1. ScSn2BiO6 (Imm2, no. 44), under an applied pressure of 6 GPa: PBE harmonic mean of the directional hole effective masses 0.774 m₀
2. KMgNiO6I (P312, no. 149), ε_biax = +3.6% in the (0001) plane, all other strains zero: PBEsol+U magnetic moment per atom 0.20 Bohr magnetons per atom